HSE06 (partly with r2SCAN force constants) + T-matrix run on zinc blende carborundum, tungsten at the silicon position (W(Si)), net charge +2 e (remark: not checked against measurements; the defect's scattering is probably a little low; a charged defect's resonance can depend on the cell's size; from a small supercell, whose images affect the defect strongly) finished: lowest resonant phonon-scattering frequency (sharp or broad, from the scattering phase shifts) = 4.3 THz
rev-vdW-DF2 run on solid Os(C9H12)(C6H10)(CO) (C9H12 has SMILES C1=CC2CC=CC(C1)C2, C6H10 has SMILES C=C(C)C(=C)C), molecular solid, P-1, 2 f.u. per primitive cell, assumed isostructural with the ruthenium analogue (remark: this method missed its lab check on differences between like compounds; this functional's sublimation energies depend on the pseudopotentials) finished: static sublimation energy (no vibrations) = 111.9 kJ/mol, sublimation enthalpy at 298 K = 107.8 kJ/mol, energy to separate the crystal into unrelaxed molecules = 114.0 kJ/mol, energy change of a free molecule on relaxing from its shape in the crystal = -2.1 kJ/mol
optB88-vdW//rev-vdW-DF2 run on SiH3N(CH3)2/CO-covered tetragonal MoSi2(112) (Si-terminated, 8.1 CO/nm²), 1.24 nm² surface supercell (remark: the same calculation in rev-vdW-DF2 missed its lab check on clean surfaces; the surface itself rearranges; the layer rearranges into a lower form than its reference; the layer has a lower arrangement that the search missed; may include a further rebuilding of the surface) finished: adsorption energy (negative if bound) = -0.56 eV
hybrid DFT (HSE06) run on bixbyite yttrium sesquioxide, fluorine–hydrogen complex (F(O)–H(i)), charge -1, spin 1/2, about C1 symmetry, nucleus: Y with 6 O at 2.25 to 2.38 Å, 3.75 Å from the atom with the most spin (remark: hardly checked against measurements for such a metal; the orbital term is left out, and may be large; the isotropic part lacks core polarization) finished: principal ⁸⁹Y hyperfine value (smallest in size) = -17.5 MHz, principal ⁸⁹Y hyperfine value (middle in size) = -18.4 MHz, principal ⁸⁹Y hyperfine value (largest in size) = -26.0 MHz
DD-PBE0 on HSE06 geometries run on monoclinic HfO2 (P21/c), Ca on Hf's site next to W on Hf's site, charge -2, spin 1, about C1 symmetry, nucleus: W with 7 O at 1.97 to 2.21 Å, part of the defect and with the most spin (remark: transition-metal guests' couplings missed their lab check; much of the isotropic part may be the PAW potential's error; the PAW potential made test molecules' isotropic parts too large; the orbital term is left out, and may be large; the isotropic part lacks core polarization) finished: isotropic ¹⁸³W hyperfine coupling a = -196 MHz
hybrid DFT (HSE06) run on O vacancy plus added NH near the interface between amorphous SiO2 and the amorphous InGaZnO4 beneath it, 6.4 Å into the a-InGaZnO4 from interface 1 (remark: one site in one model; the passivant doesn't stay bonded at the defect) finished: net spin moment (charge state +6) = 0.00 μB
ωB97M-V//PBE0-D3(BJ) run on gas-phase reaction NiCl2(PH3) → NiCl2 + PH3 (remark: this method missed its lab check; a ground state's spin is unsure) finished: Gibbs energy of reaction at 500 K and 1 bar = 16 kJ/mol, Gibbs energy of reaction at 700 K and 1 bar = -8 kJ/mol
hybrid DFT (HSE06) run on germanium, phosphorus–tin complex (P(Ge)–Sn(Ge)), most favourable atomic arrangement for each defect charge finished: change in formation energy at a hydrostatic volume change of -1.5% (charge +1, Fermi level at the valence band top) = 48 meV, change in formation energy at a hydrostatic volume change of +1.5% (charge +1, Fermi level at the valence band top) = -45 meV, change in formation energy at -2% biaxial strain in the (001) plane (charge +1, Fermi level at the valence band top) = 180 meV, change in formation energy at +2% biaxial strain in the (001) plane (charge +1, Fermi level at the valence band top) = 96 meV, change in formation energy at -1% strain under uniaxial stress along [110] (charge +1, Fermi level at the valence band top) = 88 meV, change in formation energy at +1% strain under uniaxial stress along [110] (charge +1, Fermi level at the valence band top) = 24 meV
ωB97M-V/C-PCM//B3LYP-D4 run on reaction in water with H2O and Si(OH)3(Si(GeH3)2(SiH3)) as reactants and Si(OH)4 and SiH(GeH3)2(SiH3) as products, undissociated solutes at 1 mol L⁻¹ in pure water, no explicit solvent molecules (remark: checked against only a few measurements) finished: Gibbs energy of reaction at 25 °C = -118.8 kJ/mol
harmonic transition-state theory on rev-vdW-DF2 run on reaction Ni(CH2CHCH2)(Cp)* → Ni(CH2CHCH2)* + (Cp)* on Al/Ni-terminated NiAl(110) precovered with 12.8 Al per nm², 0.94 nm² surface supercell (remark: this method missed its lab check on clean surfaces' barriers; the barrier may be far too high, as the path may not begin at the reactant's lowest pose; the saddle has no imaginary mode on a rigid slab; DFT didn't follow the whole path) finished: log10 of the reaction probability per collision from the gas (300 °C) = 0.0
r2SCAN+rVV10 run on clean α-Al2O3(0001), Cl atom (bonded to W, and to Al of the surface; one of 2 alike) of intact adsorbed WOCl4, θ = 0.73 nm⁻² (remark: partly dissociated, with a bond stretched by over 18%; at best metastable, as a reacted form is lower; a bond of the surface opens) finished: bond length Cl-W = 2.77 Å, bond length Cl-Al (to the surface) = 2.21 Å, height above the adsorbate-free surface's top heavy atom = 2.9 Å
DFT (PBEsol) run on Y/F co-doped Hf0.5Zr0.5O2 (antipolar o-phase, Pbca, 12.5% Y on cation sites, 6.25% F on anion sites), no applied stress, one SQS realization with cell contents Hf14Zr14Y4O60F4 (remark: not checked against measurements) finished: shortest edge of the pseudocubic cell = 5.050 Å, middle edge of the pseudocubic cell = 5.112 Å, longest edge of the pseudocubic cell = 5.260 Å
BEEF-vdW on rev-vdW-DF2 geometries run on bare (10-10) surface of AlN, ordered monolayer of the carboxylic acid C13H23F3O2 (R-COOH → RCOO* + H*, R = 12,12,12-trifluorododecyl, H* on a surface anion), 1-molecule cell, 3.24 molecules/nm² (remark: not checked against measurements) finished: reaction energy per molecule (from the uncoated surface and the gas, negative if favourable) = -5.23 eV
HISS run on α-quartz silicon(IV) oxide, nitrogen–fluorine complex (N(O)–F(i)), spin-polarized, total moment 1 μB at charge state -1 and 0 μB at charge state -2 (remark: it has rearranged away from the named sites; the pair isn't bound at some charges; such values missed their lab check) finished: vertical emission energy if radiative (electron capture at charge -1) = 0.92 eV, vertical photoionization energy (electron release from charge -2) = 5.09 eV, vertical emission energy if radiative (hole capture at charge -2) = 3.88 eV, vertical photoionization energy (hole release from charge -1) = 8.06 eV
DFT (r2SCAN) run on amorphous In-Zn oxide (In:Zn = 1:2), O atom (bonded to 4 Zn; 2.81 Å from the defect) at an O vacancy (charge +2; the missing O was bonded to 2 In and 2 Zn; nearest metals Zn at 2.3 Å, Zn at 2.3 Å, In at 2.7 Å, In at 3.0 Å and Zn at 3.0 Å) (remark: such values missed their lab check; a learned potential made the glass) finished: quadrupole coupling C_Q of ¹⁷O = 3.06 MHz, field-gradient asymmetry η = 0.77
r2SCAN on HSE06 geometries run on hexagonal lanthanum sesquioxide, zinc at the lanthanum position (Zn(La)), charge -2, spin 1/2, about Cs symmetry, nucleus: Zn with 3 O at 2.13 to 2.14 Å, part of the defect and with the most spin (remark: this charge is never the stable one) finished: quadrupole coupling eQVzz/h of ⁶⁷Zn = 6.19 MHz, net spin on the atom (in its Voronoi cell) = 0.474 electrons
HSE06 on r2SCAN geometries run on Si (Fd-3m), interstitial As at the 30° Shockley partial, Burgers vector 1/6⟨112⟩, line along ⟨110⟩, glide plane (111), core structure: glide set, with its core atoms paired along the line, one defect per 15.4 Å of line (remark: not checked against measurements) finished: most stable charge state (at the core, Fermi level at mid-gap) = 0.00 e, most stable charge state (in the bulk, Fermi level at mid-gap) = 0.00 e, transition level above the bulk valence band (0/-1, at the core) = 0.70 eV, transition level above the bulk valence band (+3/0, in the bulk) = 0.36 eV, transition level above the bulk valence band (0/-1, in the bulk) = 0.81 eV
DD-PBE0 on HSE06 geometries run on indium monophosphide, phosphorus–phosphorus complex (P(In)–P(In)), spin-1/2 center with charge -1 and roughly C1 symmetry (remark: this charge is never the stable one) finished: net spin on all the In atoms = 0.23 electrons, net spin on all the P atoms = 0.77 electrons
ωB97M-V//r2SCAN+rVV10 run on crystalline MnCl2 (R-3m), etch reaction MnCl2(s) + 2 CH3CN(g) → MnCl2(CH3CN)2(g) (remark: only r2SCAN+rVV10 has a lab check's verdict) finished: overall reaction energy per atom removed = 0.92 eV
LAK on r2SCAN geometries run on Zn2SnO4 (P4122) doped with 1.5×10^21 cm^-3 Mo on Zn sites (6.25% substitution), charge-neutral periodic doping, site bonded to 6 oxygen atoms, cell fixed to the undoped r2SCAN lattice, no spin-orbit interaction (remark: the same calculation in HSE06 missed its lab check) finished: computed change in the band gap (undoped host with as many electrons in jellium) = -0.008 eV, rise of the absorption edge (undoped host with as many electrons in jellium) = 1.353 eV, optical effective mass (undoped host with as many electrons in jellium) = 0.465 m_e, unscreened plasma energy (undoped host with as many electrons in jellium) = 2.14 eV
DFT (r2SCAN) run on Ir interstitial in a-Nb2O5, q = +2, average of the lowest-energy sites of the cells (remark: a learned potential made the glass; charge or spin leaves the guest in some cells) finished: Bader charge of Ir = 1.33 e, net spin moment = 1 μB
RPBE//r2SCAN+rVV10 run on (-111) facet of HfF4, reaction Hf(hfac)3* + F* + Hhfac(g) → Hf(hfac)4* + HF(g) at a top Hf atom (originally bonded to 6 F), surface unit cell of 1.78 nm² (remark: not checked against measurements; a state may be metastable) finished: reaction energy of the ligand's uptake = 0.24 eV
DD-PBE0 + transition-state theory with r2SCAN prefactors run on H interstitial in an amorphous In-Zn mixed oxide (In:Zn = 2:1 by moles of metal), sample-averaged (remark: a learned potential made the glass; the activation energy is too high, to judge by measurements) finished: log10 of the defect's diffusivity in cm²/s (at 100 °C, Fermi level at the conduction band minimum, with trapping at charge -1) = -18.2, log10 of the defect's diffusivity in cm²/s (at 200 °C, Fermi level at the conduction band minimum, with trapping at charge -1) = -14.6, log10 of the defect's diffusivity in cm²/s (at 300 °C, Fermi level at the conduction band minimum, with trapping at charge -1) = -12.3
hybrid DFT (HSE06) run on La- and Cl-doped o-Hf0.5Zr0.5O2 (Pca2₁), La on 6.25% of cation sites and Cl on 3.12% of anion sites, no applied stress, one SQS realization with cell contents Hf15Zr15La2O62Cl2 (remark: not checked against measurements) finished: Hill bulk modulus = 184 GPa, Hill shear modulus = 99 GPa
PBE0-D3(BJ)/SMD//B3LYP-D4 run on the aqueous oxidation of the Si-H bond of Si(GeH3)3-H (a cluster model of SiGe) by peracetic acid with HF, 3 further explicit waters, etchant at 1 mol/L, its parts already together, one-step oxidation (remark: this method missed its lab check; another saddle is lower in this method) finished: Gibbs energy barrier at 25 °C (largest rise from the reactants or any minimum reached first) = 116.8 kJ/mol, log10 of the Eyring rate per bond in s⁻¹ (25 °C, 1 mol/L of preassociated etchant) = -7.7
DFT (r2SCAN) run on CdS (P63mc), wurtzite structure, in shear on (10-10) along [-12-10], other stresses relaxed finished: distance between the Cd-S neighbours that the load stretches most (at 31.5% shear strain) = 2.607 Å
HSE06 on r2SCAN geometries run on heavily Si-doped InAlP2 (P-4m2) with 6.25% substitution on the Al sublattice (6.8×10²⁰ cm⁻³), atomically ordered alloy, neutral dopants on a regular lattice, r2SCAN cell of the dopant-free crystal, SOC off (remark: this method missed its lab check) finished: computed change in the band gap on doping (between the host-like band edges) = -0.034 eV
PBEsol ΔSCF on r2SCAN+rVV10 geometries run on bare (010)-oriented β-Ga2O3 surface, surface Ga atom (bonded to 3 O, and to Cl of the adsorbate; 0.1 Å below the adsorbate-free surface's top heavy atom; Ga-O 1.76 to 1.87 Å, Ga-adsorbate Cl 2.41 Å; one of 2 alike) beside reacted SiHCl3 (split into Cl2HSi (on Ga and O) and Cl (on Ga)), θ = 0.73 nm⁻² (remark: its lab check passed, but had no case like this; the surface is metastable, as it has a lower form; its calibration, in a metal, may not carry over; other products may be lower) finished: core-level Ga 2p3/2 binding energy (from the vacuum level of the adsorbate-free surface, calibrated to one measured line) = 1123.09 eV
DFT (r2SCAN) run on tantalum trialuminide (I4/mmm, #139), D0₂₂ structure, compressive loading in the [110] direction, remaining stresses relaxed finished: Young's modulus (at small strain) = 322 GPa
ωB97X-D3(BJ) run on the product complex of the gas-phase ligand exchange Nb(CH3)3Cl2 + BH3 → NbH(CH3)2Cl2 + BH2CH3, singlet finished: B-C distance (bond that the reaction forms) = 1.57 Å, B-C Mayer bond order (bond that the reaction forms) = 1.23
RPBE on r2SCAN+rVV10 geometries run on one Mg atom on free-standing monolayer 1H-WSe2 with two neighbouring Se vacancies in the upper face (remark: not checked against measurements; assumes that the spin changes freely) finished: barrier to pass through the sheet from where it lands (from above) = 3.60 eV, barrier to pass through the sheet from where it lands (from below) = 2.62 eV
DFT (r2SCAN) run on amorphous InZnO_x (In/Zn = 1/5), In atom (bonded to 5 O; 2.87 Å from the defect) at an O vacancy holding one H (charge +1; as H on metal; the missing O was bonded to 2 In and 2 Zn; nearest metals Zn at 2.0 Å, Zn at 2.0 Å, In at 2.2 Å, In at 2.9 Å and Zn at 3.2 Å) (remark: such values missed their lab check, which had only other elements; a learned potential made the glass) finished: quadrupole coupling C_Q of ¹¹⁵In = 248 MHz, field-gradient asymmetry η = 0.24